First-principles data

According to ωB97M-V//ωB97X-D3(BJ), the gas-phase dissociative ionization e⁻ + AlMe2(NHtBu) → AlMe2 + NHtBu⁺ (rearranged) + 2 e⁻ (remark: not checked against measurements) has a thermochemical threshold energy at 0 K of 9.37 eV. According to B2GP-PLYP-D3(BJ)//ωB97X-D3(BJ), ion-pair production in the gas phase (e + SnH$_{2}$(AsH$_{3}$) → AsH$_{3}$⁺ + SnH$_{2}$⁻ + e) (remark: not checked against measurements) has a thermochemical threshold energy at 0 K of 9.12 eV. According to PBE0-D3(BJ)//ωB97X-D3(BJ), the gas-phase dissociative electron attachment e⁻ + YH(vinyl)2 → YH(vinyl) + C2H3⁻ (remark: not checked against measurements) has a thermochemical threshold energy at 0 K of 2.88 eV. According to ωB97M-V//ωB97X-D3(BJ), the gas-phase dissociative ionization e⁻ + Cu(NH3) → Cu + NH3⁺ + 2 e⁻ (remark: not checked against measurements) has a thermochemical threshold energy at 0 K of 10.64 eV. At the PBE0-D3(BJ)//ωB97X-D3(BJ) level, the gas-phase dissociative electron attachment e⁻ + Y(EtCp)3 → Y(EtCp)2⁻ + EtCp (remark: not checked against measurements) shows a thermochemical threshold energy at 0 K of 3.54 eV. At the ωB97M-V//ωB97X-D3(BJ) level, dissociative ionization of gaseous ZnH(OH) by electron impact to give ZnH + OH⁺ + 2 e⁻ (remark: not checked against measurements) shows a thermochemical threshold energy at 0 K of 17.32 eV. At the ωB97M-V//ωB97X-D3(BJ) level, the gas-phase ion-pair formation e⁻ + V(NEtMe) → V⁻ + NEtMe⁺ (rearranged) + e⁻ (remark: not checked against measurements) shows a thermochemical threshold energy at 0 K of 7.49 eV. According to r2SCAN-D4//ωB97X-D3(BJ), the gas-phase dissociative electron attachment e⁻ + TiH4 → TiH3 + H⁻ (remark: not checked against measurements) has a thermochemical threshold energy at 0 K of 1.76 eV. According to r2SCAN-D4//ωB97X-D3(BJ), dissociative electron capture by gaseous RuF$_{2}$ to give RuF + F⁻ (remark: not checked against measurements) has a thermochemical threshold energy at 0 K of 2.15 eV. At the ωB97M-V//ωB97X-D3(BJ) level, the gas-phase dissociative electron attachment e⁻ + SiF2Cl2 → SiF2Cl⁻ + Cl (remark: not checked against measurements) shows a thermochemical threshold energy at 0 K of 2.22 eV. At the r2SCAN-D4//ωB97X-D3(BJ) level, the gas-phase ion-pair formation e⁻ + SiH2(NEt2) → SiH2⁻ + NEt2⁺ (rearranged) + e⁻ (remark: not checked against measurements) shows a thermochemical threshold energy at 0 K of 6.92 eV. At the ωB97M-V//ωB97X-D3(BJ) level, the gas-phase ion-pair formation e⁻ + Ir(C4H6) → Ir⁻ + 1,3-C4H6⁺ + e⁻ (ligand: butadiene) (remark: not checked against measurements) shows a thermochemical threshold energy at 0 K of 9.36 eV. According to CCSD(T)//ωB97X-D3(BJ), e + POBr$_{2}$ → O + PBr$_{2}$+ + 2e (dissociative ionization, gas phase) (remark: not checked against measurements) has a thermochemical threshold energy at 0 K of 13.21 eV. At the PBE0-D3(BJ)//ωB97X-D3(BJ) level, the gas-phase dissociative electron attachment e⁻ + S(OH)(OiPr) → S(OH) + OiPr⁻ (remark: not checked against measurements) shows a thermochemical threshold energy at 0 K of 1.05 eV. At the B2GP-PLYP-D3(BJ)//ωB97X-D3(BJ) level, the gas-phase dissociative electron attachment e⁻ + TiF3(NH2) → TiF2(NH2) + F⁻ (remark: not checked against measurements) shows a thermochemical threshold energy at 0 K of 2.43 eV. At the B2GP-PLYP-D3(BJ)//ωB97X-D3(BJ) level, dissociative electron attachment to gas-phase C$_{2}$HCl$_{3}$ giving CCl$_{2}$CH⁻ (a weakly bound complex of fragments) + Cl (parent molecule: trichloroethylene) (remark: not checked against measurements) shows a thermochemical threshold energy at 0 K of 0.92 eV. At the B2GP-PLYP-D3(BJ)//ωB97X-D3(BJ) level, the gas-phase dissociative ionization e⁻ + AsMe2(NCO) → AsMe(NCO)⁺ + CH3 + 2 e⁻ (remark: not checked against measurements) shows a thermochemical threshold energy at 0 K of 10.58 eV. At the CCSD(T)//ωB97X-D3(BJ) level, the gas-phase reaction e + Si(CF$_{3}$) → Si⁺ + CF$_{3}$ + 2e (remark: not checked against measurements) shows a thermochemical threshold energy at 0 K of 10.94 eV. At the CCSD(T)//ωB97X-D3(BJ) level, the gas-phase dissociative electron attachment e⁻ + PbMe → Pb + CH3⁻ (remark: not checked against measurements; an atom's spin-orbit lowering may be too small) shows a thermochemical threshold energy at 0 K of 1.53 eV. According to ωB97M-V//ωB97X-D3(BJ), the gas-phase dissociative electron attachment e⁻ + Re(O)Me → ReMe + O⁻ (remark: not checked against measurements; includes a large, rough spin-orbit shift) has a thermochemical threshold energy at 0 K of 4.84 eV. At the r2SCAN-D4//ωB97X-D3(BJ) level, the gas-phase dissociative electron attachment e⁻ + guan → (CH3)2NCNCH(CH3)2⁻ + NiPr (parent molecule: the neutral radical of the N,N'-diisopropyl-2-dimethylamidoguanidinato ligand) (remark: not checked against measurements) shows a thermochemical threshold energy at 0 K of 2.35 eV. According to ωB97M-V//ωB97X-D3(BJ), the gas-phase dissociative electron attachment e⁻ + AlH(AsH3) → Al(AsH3)⁻ + H (remark: not checked against measurements; the neutral has a lower form) has a thermochemical threshold energy at 0 K of 2.71 eV. According to CCSD(T)//ωB97X-D3(BJ), the gas-phase dissociative electron attachment e⁻ + SbH2(tBu) → SbH2 + tBu⁻ (remark: not checked against measurements) has a thermochemical threshold energy at 0 K of 2.10 eV. According to PBE0-D3(BJ)//ωB97X-D3(BJ), the formation of the MoCl⁺/OH⁻ ion pair in electron collisions with free MoCl(OH) molecules (remark: not checked against measurements) has a thermochemical threshold energy at 0 K of 10.49 eV. According to PBE0-D3(BJ)//ωB97X-D3(BJ), the gas-phase dissociative ionization e⁻ + CuCp → Cu + Cp⁺ + 2 e⁻ (remark: not checked against measurements) has a thermochemical threshold energy at 0 K of 10.39 eV. According to B2GP-PLYP-D3(BJ)//ωB97X-D3(BJ), the process e⁻ + SnF(NH$_{2}$)$_{3}$ → SnF(NH$_{2}$)$_{2}$⁻ + NH$_{2}$ (DEA, gas phase) (remark: not checked against measurements) has a thermochemical threshold energy at 0 K of 0.48 eV. At the PBE0-D3(BJ)//ωB97X-D3(BJ) level, the gas-phase dissociative electron attachment e⁻ + AlCl2(OH) → AlCl(OH)⁻ + Cl (remark: not checked against measurements) shows a thermochemical threshold energy at 0 K of 3.03 eV. According to B2GP-PLYP-D3(BJ)//ωB97X-D3(BJ), the gas-phase dissociative electron attachment e⁻ + HfF4(NHMe2) → HfF4⁻ + HNMe2 (remark: not checked against measurements) has a thermochemical threshold energy at 0 K of 0.88 eV. According to B2GP-PLYP-D3(BJ)//ωB97X-D3(BJ), e + GeOF → F + GeO+ + 2e (dissociative ionization, gas phase) (remark: not checked against measurements) has a thermochemical threshold energy at 0 K of 13.29 eV. At the ωB97M-V//ωB97X-D3(BJ) level, electron-impact ion-pair formation from gas-phase WFCl$_{3}$ giving WCl$_{3}$⁺ and F⁻ (remark: not checked against measurements; a ground state's spin is unsure) shows a thermochemical threshold energy at 0 K of 10.05 eV. At the r2SCAN-D4//ωB97X-D3(BJ) level, the Sn⁻ + S channel of DEA to gaseous SnS (remark: not checked against measurements) shows a thermochemical threshold energy at 0 K of 3.56 eV. At the r2SCAN-D4//ωB97X-D3(BJ) level, dissociative electron capture by CF$_{3}$CF=CHF in the gas phase to give CF$_{3}$CFCH⁻ and atomic fluorine (parent molecule: (Z)-1,2,3,3,3-pentafluoropropene) (remark: not checked against measurements) shows a thermochemical threshold energy at 0 K of 2.99 eV.